{"compound": "PbSi2Ge3", "space_group": "C222", "system": "biaxial ε_∥ = -3%, (010) plane", "method": "DFT (PBE)", "DOS within ~0.4 eV of E_F [states/eV per atom]": 0.088, "energy relative to the unstrained structure [meV per atom]": 15.54, "avg. in-plane stress (+ = tension) [GPa]": -3.363}